Simulation summary

Compound, System, Functional, Remark, Infrared intensity per cell for polarization perpendicular to the surface [km/mol]
α-cristobalite SiO2(101) surface with 4.9 single silanol groups per nm², "band of the Si-O stretch of OH bonded to Si (mixed with the bend of OH bonded to Si; motion of the slab's own bonds; the higher in wavenumber of 2 such; one mode per cell) at the reacting site after the step O-Hf(C5H5)(NMe2)2* → O-HfH(C5H5)(NMe2)* + MeN=CH2 (earlier: HfCp(NMe2)3 binds at O-H and loses NMe2 as HNMe2), 1.6 nm² per periodic cell", r2SCAN+rVV10, not checked against measurements; the product may have lower forms, 5.7
clean Si0.75Ge0.25(001) with the 2×1 reconstruction, "band of the symmetric P-H stretch of PH2 bonded to Si (one mode per cell) at the reacting site after the step PH3(g) → PH2* + H* (at the two atoms of one dimer (bare Si and bare Si)), 2.4 nm² per periodic cell", r2SCAN+rVV10, not checked against measurements; the product may have lower forms, 0.5
"dimerized Si(100) slab (2×1 reconstruction, one terminal H per dimer atom)", "band of the antisymmetric N-C stretch of CH2 bonded to C and N (mixed with the rock of CH3 bonded to C; rock of CH2 bonded to C and N; 6 modes per cell) at the reacting site after the step Si-H* + Hf(NEt2)4 → Si-Hf(NEt2)3* + HNEt2, 1.2 nm² per periodic cell", rev-vdW-DF2, not checked against measurements; the product may have lower forms, 46
bare Ru(0001) surface, "band of the symmetric C-H stretch of CH2 bonded to C and Zn (one mode per cell) at the reacting site after the step ZnEt2 → ZnEt* + Et*, 1.0 nm² per periodic cell", rev-vdW-DF2, not checked against measurements; the product may have lower forms, 4.1
surface-hydroxylated α-Al2O3(0001) with bridge-bonded OH at an areal density of 15.3 nm⁻², "band of the bend of OH bonded to two Al and Ru (the 2nd highest in wavenumber of 3 such; one mode per cell) at the reacting site after the step O-H* + Ru(EtCp)2 → O-Ru(EtCp)* + EtCpH, 1.4 nm² per periodic cell", DFT-PBEsol, not checked against measurements; the product may have lower forms, 25
β-Si3N4(0001) with NH2 and NH coverages of 6.0 and 6.0 nm⁻², "band of the rock of NH2 bonded to Si (the higher in wavenumber of 2 such; one mode per cell) at the reacting site after the step N-H* + HfCp(NMe2)3 → N-Hf(C5H5)(NMe2)2* + HNMe2, 1.5 nm² per periodic cell", r2SCAN+rVV10, not checked against measurements; the product may have lower forms, 2.3
a-InGaZnO4 (6.9 OH/nm²), "band of the Ga-O stretch of OH bonded to Ga (mixed with the bend of OH bonded to two Zn; the lower in wavenumber of 2 such; one mode per cell) at the reacting site before the step O-HfCl3* + H2O → O-HfCl2(OH)* + HCl (earlier: HfCl4 binds at O-H and loses Cl as HCl), 1.2 nm² per periodic cell", rev-vdW-DF2, "not checked against measurements; one small patch, and a learned potential made the glass; other bonds also changed, which the equation doesn't show", 20
bare Rh(111) surface, "band of the C-H stretch of CH3 bonded to two Rh (the lower in wavenumber of 2 such; one mode per cell) at the reacting site after the step AlMe3 → AlMe2* + Me*, 1.0 nm² per periodic cell", r2SCAN+rVV10, not checked against measurements; the product may have lower forms, 1.0